We ran DFT-r2SCAN on trigonal CaYCu2Si2 in P-3m1 and found that its electric field gradient (EFG) V_zz at copper nuclei is 5.17 ×10²¹ V/m², its quadrupole asymmetry parameter for copper is 0.00, its Cu NQCC (absolute value) is 27.5 MHz, its highest ν_NQR(Cu) is 13.8 MHz, its electric field gradient (EFG) V_zz at silicon nuclei is -0.49 ×10²¹ V/m² and its quadrupole asymmetry parameter for silicon is 0.00. When monoclinic C13H13NO2S in P21 is calculated with r²SCAN+rVV10, the electric field gradient (EFG) V_zz at nitrogen nuclei is -7.38 ×10²¹ V/m², the quadrupole asymmetry parameter for nitrogen is 0.04, the N NQCC (absolute value) is 3.65 MHz, the highest ν_NQR(N) is 2.77 MHz, the electric field gradient (EFG) V_zz at sulfur nuclei is 15.7 ×10²¹ V/m² and the quadrupole asymmetry parameter for sulfur is 0.47. We ran DFT-r2SCAN on SrScIn2 in Pmma and found that its electric field gradient (EFG) V_zz at strontium nuclei is -2.55 ×10²¹ V/m², its quadrupole asymmetry parameter for strontium is 0.51, its Sr NQCC (absolute value) is 18.8 MHz, its highest ν_NQR(Sr) is 3.06 MHz, its electric field gradient (EFG) V_zz at scandium nuclei is 2.61 ×10²¹ V/m² and its quadrupole asymmetry parameter for scandium is 0.02. We ran DFT-r2SCAN on monoclinic SrSc(PO4)2 in C2/m and found that its electric field gradient (EFG) V_zz at strontium nuclei is -6.75 ×10²¹ V/m², its quadrupole asymmetry parameter for strontium is 0.97, its Sr NQCC (absolute value) is 49.8 MHz, its highest ν_NQR(Sr) is 7.63 MHz, its electric field gradient (EFG) V_zz at scandium nuclei is -1.87 ×10²¹ V/m² and its quadrupole asymmetry parameter for scandium is 0.61. When monoclinic Cs2Cd3Cl8 in C2/m is calculated with r²SCAN+rVV10, the electric field gradient (EFG) V_zz at cesium nuclei is -10.3 ×10²¹ V/m², the quadrupole asymmetry parameter for cesium is 0.33, the Cs NQCC (absolute value) is 0.857 MHz and the highest ν_NQR(Cs) is 0.182 MHz. When rhombohedral W2Cr3Mn in R-3m is calculated with DFT-r2SCAN, the electric field gradient (EFG) V_zz at tungsten nuclei is 3.30 ×10²¹ V/m², the quadrupole asymmetry parameter for tungsten is 0.18, the electric field gradient (EFG) V_zz at chromium nuclei is 2.51 ×10²¹ V/m², the quadrupole asymmetry parameter for chromium is 0.28, the Cr NQCC (absolute value) is 9.11 MHz and the highest ν_NQR(Cr) is 4.61 MHz. When monoclinic Sr3CaPa2P6 in C2/m is calculated with r²SCAN+rVV10, the electric field gradient (EFG) V_zz at calcium nuclei is 1.11 ×10²¹ V/m², the quadrupole asymmetry parameter for calcium is 0.02, the Ca NQCC (absolute value) is 1.10 MHz, the highest ν_NQR(Ca) is 0.235 MHz, the electric field gradient (EFG) V_zz at protactinium nuclei is 7.48 ×10²¹ V/m² and the quadrupole asymmetry parameter for protactinium is 0.15. When Y3Rh3InSn2 in Amm2 is calculated with DFT-r2SCAN, the electric field gradient (EFG) V_zz at indium nuclei is -1.87 ×10²¹ V/m², the quadrupole asymmetry parameter for indium is 0.89, the In NQCC (absolute value) is 34.8 MHz, the highest ν_NQR(In) is 5.42 MHz, the electric field gradient (EFG) V_zz at tin nuclei is -4.91 ×10²¹ V/m² and the quadrupole asymmetry parameter for tin is 0.65. When rhombohedral W2MnFe3 in R-3m is calculated with DFT-r2SCAN, the electric field gradient (EFG) V_zz at iron nuclei is -2.99 ×10²¹ V/m² and the quadrupole asymmetry parameter for iron is 0.36. We ran DFT-r2SCAN on orthorhombic NbCo in Cmcm and found that its electric field gradient (EFG) V_zz at niobium nuclei is -2.08 ×10²¹ V/m², its quadrupole asymmetry parameter for niobium is 0.25, its Nb NQCC (absolute value) is 16.1 MHz, its highest ν_NQR(Nb) is 2.67 MHz, its electric field gradient (EFG) V_zz at cobalt nuclei is 4.21 ×10²¹ V/m² and its quadrupole asymmetry parameter for cobalt is 0.63. We ran r²SCAN+U on monoclinic BaMnV2O8 in C2/m and found that its electric field gradient (EFG) V_zz at barium nuclei is -16.6 ×10²¹ V/m², its quadrupole asymmetry parameter for barium is 0.07, its Ba NQCC (absolute value) is 94.5 MHz, its highest ν_NQR(Ba) is 47.3 MHz, its electric field gradient (EFG) V_zz at manganese nuclei is -0.88 ×10²¹ V/m² and its quadrupole asymmetry parameter for manganese is 0.53. We ran r²SCAN+rVV10 on RbPdPS4 in I4/mcm and found that its electric field gradient (EFG) V_zz at sulfur nuclei is 15.3 ×10²¹ V/m², its quadrupole asymmetry parameter for sulfur is 0.92, its S NQCC (absolute value) is 25.7 MHz and its highest ν_NQR(S) is 14.6 MHz. We ran DFT-r2SCAN on trigonal TiMo3Ga2C2 in P3m1 and found that its electric field gradient (EFG) V_zz at titanium nuclei is 2.45 ×10²¹ V/m², its quadrupole asymmetry parameter for titanium is 0.00, its Ti NQCC (absolute value) is 14.6 MHz and its highest ν_NQR(Ti) is 3.13 MHz. We ran DFT-r2SCAN on rhombohedral Sc2Au4ZnSn in R-3m and found that its electric field gradient (EFG) V_zz at scandium nuclei is 0.58 ×10²¹ V/m², its quadrupole asymmetry parameter for scandium is 0.00, its Sc NQCC (absolute value) is 3.10 MHz, its highest ν_NQR(Sc) is 0.663 MHz, its electric field gradient (EFG) V_zz at zinc nuclei is -1.36 ×10²¹ V/m² and its quadrupole asymmetry parameter for zinc is 0.00. When monoclinic Ag2Au4In3 in C2/m is calculated with DFT-r2SCAN, the electric field gradient (EFG) V_zz at silver nuclei is -2.78 ×10²¹ V/m² and the quadrupole asymmetry parameter for silver is 0.60. When cubic Gd3Ni6Ga2 in Im-3m is calculated with DFT-r2SCAN, the electric field gradient (EFG) V_zz at gadolinium nuclei is 14.7 ×10²¹ V/m², the quadrupole asymmetry parameter for gadolinium is 0.00, the Gd NQCC (absolute value) is 451 MHz, the highest ν_NQR(Gd) is 226 MHz, the electric field gradient (EFG) V_zz at nickel nuclei is -2.78 ×10²¹ V/m² and the quadrupole asymmetry parameter for nickel is 0.18.